Computed values

When GeBiTe$_{3}$ (R$\bar{3}$) (uniaxial strain ∥ [1$\bar{1}$00]: +4.5%) is calculated with DFT-LDA, the volume is 32.2 Å³ per atom.

When CsRbH$_{2}$Cl$_{4}$ (I422) is calculated with WC (remark: without LO-TO splitting), the highest zone-center phonon is 1184 cm⁻¹.

We ran HSE06 hybrid DFT on Zn$_{2}$NiSi (P6$_{3}$/mmc) and found that its theoretical band gap is 0.00 eV.

We ran r2SCAN meta-GGA on MnCd$_{3}$Te$_{4}$ (P$\bar{4}$3m) (remark: not the ground state) and found that its formation energy is -0.57 eV per atom.